Calculated properties

formula; case; method; remark; result
β-Ga2O3 (C2/m) with H on 2.78% of the O sites (1.6×10²¹ cm⁻³); periodic array of neutral dopants, site beside 3 Ga (1 of them tetrahedral), at the undoped r2SCAN lattice, site symmetry m, no spin-orbit coupling; TASK on r2SCAN geometries; "the same calculation in HSE06 missed its lab check; another form is close in energy, and other methods may prefer it"; "shift of the absorption onset to higher energy on filling the rigid bands of the undoped host with as many electrons 1.293 eV; electron effective mass from the plasma frequency (undoped host, rigid bands, same n) 0.492 m_0; ħω_p (unscreened, undoped host in the RBA, equal electron density) 2.11 eV"
heavily doped InAs (F-43m) with 1.56% substitution of In by Mg ([Mg] = 2.8×10²⁰ cm⁻³); periodic array of neutral dopants, at the undoped r2SCAN+rVV10 lattice, no spin-orbit coupling; TASK on r2SCAN geometries; the same calculation in HSE06 missed its lab check; "energy upshift ΔE of the fundamental absorption edge 0.281 eV; hole conductivity effective mass 0.462 m_0; ωp (unscreened) 0.911 eV"
c-Ge (Fd-3m) containing 1.4×10²¹ B atoms per cm³ on lattice sites (3.12 at.%); periodic array of neutral dopants, at the undoped r2SCAN lattice, no spin-orbit coupling, conduction band edge taken at L; r²SCAN; the same calculation in HSE06 missed its lab check; "energy upshift ΔE of the fundamental absorption edge 0.855 eV; hole conductivity effective mass 0.323 m_0; ωp (unscreened) 2.42 eV"
Ge (Fd-3m) doped with 0.781 at.% substitutional As (3.4×10²⁰ cm⁻³); periodic array of neutral dopants, at the undoped r2SCAN lattice, no spin-orbit coupling, conduction band edge taken at L; LAK on r2SCAN geometries; the same calculation in HSE06 missed its lab check; "shift of the absorption onset to higher energy on filling the rigid bands of the undoped host with as many electrons 0.260 eV; electron effective mass from the plasma frequency (undoped host, rigid bands, same n) 0.158 m_0; ħω_p (unscreened, undoped host in the RBA, equal electron density) 1.72 eV"
Ge (Fd-3m) with B on 0.781% of the Ge sites (3.4×10²⁰ cm⁻³); periodic array of neutral dopants, at the undoped r2SCAN lattice, no spin-orbit coupling, conduction band edge taken at L; LAK on r2SCAN geometries; the same calculation in HSE06 missed its lab check; "Moss–Burstein shift from rigid-band doping of the pure host to the same hole concentration 0.406 eV; optical m* (undoped host, RBA, same hole density p) 0.279 m_0; unscreened plasma energy of the undoped host in the rigid-band approximation at the same hole concentration 1.30 eV"
heavily doped InP (F-43m) with 3.7% substitution of In by Sn ([Sn] = 7.3×10²⁰ cm⁻³); periodic array of neutral dopants, at the undoped r2SCAN+rVV10 lattice, no spin-orbit coupling; HSE06 on r2SCAN geometries; this method missed its lab check; "shift of the absorption onset to higher energy on filling the rigid bands of the undoped host with as many electrons 1.114 eV; electron effective mass from the plasma frequency (undoped host, rigid bands, same n) 0.273 m_0; ħω_p (unscreened, undoped host in the RBA, equal electron density) 1.92 eV"
InAs (F-43m) with Zn on 3.12% of the In sites (5.6×10²⁰ cm⁻³); periodic array of neutral dopants, at the undoped r2SCAN+rVV10 lattice, no spin-orbit coupling; TASK on r2SCAN geometries; the same calculation in HSE06 missed its lab check; "energy upshift ΔE of the fundamental absorption edge 0.363 eV; hole conductivity effective mass 0.465 m_0; ωp (unscreened) 1.28 eV"
monoclinic β-Ga2O3 (C2/m) with 4.17% of the Ga atoms replaced by Si (1.6×10²¹ cm⁻³); periodic array of neutral dopants, site beside 4 O, at the undoped r2SCAN lattice, site symmetry m, no spin-orbit coupling; r²SCAN; the same calculation in HSE06 missed its lab check; "shift of the absorption onset to higher energy on filling the rigid bands of the undoped host with as many electrons 1.370 eV; electron effective mass from the plasma frequency (undoped host, rigid bands, same n) 0.485 m_0; ħω_p (unscreened, undoped host in the RBA, equal electron density) 2.12 eV"
InGaZnO4 (R3m) with Hf on 6.25% of the Zn sites (7.7×10²⁰ cm⁻³); crystal with Ga and Zn in separate layers, periodic array of neutral dopants, at the undoped r2SCAN lattice, no spin-orbit coupling; r²SCAN; the same calculation in HSE06 missed its lab check; "shift of the absorption onset to higher energy on filling the rigid bands of the undoped host with as many electrons 1.439 eV; electron effective mass from the plasma frequency (undoped host, rigid bands, same n) 0.498 m_0; ħω_p (unscreened, undoped host in the RBA, equal electron density) 2.06 eV"
InP (F-43m) with Si on 3.12% of the P sites (6.1×10²⁰ cm⁻³); periodic array of neutral dopants, at the undoped r2SCAN+rVV10 lattice, no spin-orbit coupling; TASK on r2SCAN geometries; the same calculation in HSE06 missed its lab check; "energy upshift ΔE of the fundamental absorption edge 0.233 eV; hole conductivity effective mass 0.499 m_0; ωp (unscreened) 1.30 eV"
Ge (Fd-3m) doped with 0.463 at.% substitutional P (2.0×10²⁰ cm⁻³); periodic array of neutral dopants, at the undoped r2SCAN lattice, no spin-orbit coupling, conduction band edge taken at L; r²SCAN; "the same calculation in HSE06 missed its lab check; the sampled k-points may miss some valleys"; "blue shift of the absorption edge of the undoped host at the same electron concentration in jellium 0.298 eV; m*e,opt of the undoped host at matched carrier density with jellium compensation 0.135 m_0; unscreened Drude plasma energy with the dopants replaced by jellium at the same free-electron density 1.44 eV"
InGaZnO4 (R3m) containing 1.4×10²¹ cm⁻³ of Sn_In defects (11.1% of In sites); crystal with Ga and Zn in separate layers, periodic array of neutral dopants, at the undoped r2SCAN lattice, no spin-orbit coupling; LAK on r2SCAN geometries; the same calculation in HSE06 missed its lab check; "shift of the absorption onset to higher energy on filling the rigid bands of the undoped host with as many electrons 1.323 eV; electron effective mass from the plasma frequency (undoped host, rigid bands, same n) 0.466 m_0; ħω_p (unscreened, undoped host in the RBA, equal electron density) 2.01 eV"